First-principles data

HSE06 gives Pt2ZnPb2 [P-3m1] a formation energy of -0.33 eV/atom. optPBE-vdW predicts that Sc2GeSe4 [C2/m] has a calculated band gap of 0.53 eV. GFN1-xTB (tight binding) gives TaPt7 [I4/mmm] (remark: without LO-TO splitting) a highest zone-center phonon frequency of 164 cm-1. HSE06 predicts that MAX-phase V2GaC (+1% uniaxial strain parallel to [1-100]) has a calculated band gap of 0.00 eV.